Computed values

Task: estimate the DFT-LDA result for MgAgAsO₄ (Cmcm).
Answer: effective mass of electrons 0.32 m0

Task: estimate the DFT (PBEsol) result for PbTi₂SnO₆ (Amm2) (ε_biax = +3.6% in the (001) plane) (remark: without LO-TO splitting).
Answer: top zone-centre optical mode 812 cm-1

Q: What does DFT (PBEsol) give for LiTaSe₂ (P6̄m2)?
A: The static εr is 19.2.

Task: estimate the r2SCAN meta-GGA result for Zn₅S₂Se₃ (Imm2) (uniaxial strain ε = -1.2% along [010]).
Answer: average volume per atom 21.3 A^3/atom

Q: What does HISS give for Ga₆Sb₃Se₂S (C2/m) (remark: doubtful: the cell and its end members may not have kept one structure)?
A: The E_mix (ref. Ga₂SbSe and Ga₂SbS, both R3̄m) is 1.027 meV per atom.

Q: What does SevenNet-0 (machine-learned potential) give for Ta₄CP (C2/m) (remark: doubtful: it relaxed to a cell whose proportions differ from the given one's by over 8%)?
A: The formation enthalpy is -0.48 eV per atom.

Q: What does DFT-LDA give for Sr₆AsN (C2/m) (uniaxial strain ε = -3% along [100])?
A: The DOS within ~0.2 eV of EF is 0.737 states/eV per atom, the total energy per atom referenced to zero strain is 4.299 meV per atom and the longitudinal stress in uniaxial tension (+) or compression (−) is -1.313 GPa.

Task: estimate the SevenNet-l3i5 (machine-learned potential) result for AgHfPd (P4/nmm).
Answer: lowest optical-branch frequency at the BZ center (negative for an imaginary mode) 65.00 cm-1